trigonal Zr3Co2PdAl3 intermetallic (space group No. 157), neutral aluminum-on-zirconium antisite defect (Al_Zr), 27-atom supercell, elemental reference states / PET-OMAD-S (machine-learned potential) / defect formation energy 1.07 eV
tetragonal ZrTiPd intermetallic (space group No. 123) / DFT-r2SCAN / volume 18.0 Å³ per atom
monoclinic vanadium cadmium bromide V2CdBr6 (space group No. 12) / DFT (LDA) (remark: not the ground state) / largest spin moment on one atom 2.593 μB
rhombohedral In3Ga2As2Sb3 (11-20) (space group No. 160), slab thickness = 4.4 Å / PET-OMat-S (machine-learned potential) / surface energy 0.34 J/m²